According to PBEsol, monoclinic V6C5 [C2/m] has a θ_D from elastic constants of 886.5 K. At the r2SCAN level, a neutral Ga-on-Rh antisite (8-fold site) in CrRh4Ga3 [R-3m] (32-atom cell) shows a density of electronic states g(E) within roughly 0.4 eV on either side of the Fermi level of 0.467 states/eV per atom, a spin polarisation near the Fermi level of 36.31 %, a cell spin magnetic moment of 14.54 μB and a largest single-site spin moment (m_max) of 3.253 μB. According to r2SCAN+rVV10, the (10-10) surface of Y2Zn6Ge3 [P-62m] (12.9 Å film) has a calculated energy gap of 0.0 eV. At the LDA level, a neutral Sc vacancy (VSc) in scandium tin oxide Sc6Sn2O [Fm-3m] (36-atom cell) shows a density of electronic states g(E) within roughly 0.4 eV on either side of the Fermi level of 1.125 states/eV per atom.